Simulation summary

ZrNBr (R-3m), O on N's site
functional: r2SCAN+rVV10 with HSE06 band edges
transition level ε(+1/0) measured down from the CBM: 0.10 eV

ordered Hg0.25Zn0.75Te (Pmn21), vanadium replacing Zn, 2a site at (0, 0.83, 0.5)
functional: r2SCAN+rVV10 with HSE06 band edges
remark: further charges may be stable
E_ZPL (electron capture, initial charge +1): 0.90 eV
lattice relaxation energy for electron capture by the +1 charge state: 0.22 eV
mean phonon energy ħω for electron capture at q = +1: 14 meV
Huang–Rhys factor (lower bound) for electron capture in the +1 charge state: 15.4
classical ΔEb for nonradiative electron capture at charge +1: 0.52 eV
PL band maximum ħω_max for radiative capture of a CBM electron in charge state +1: 0.68 eV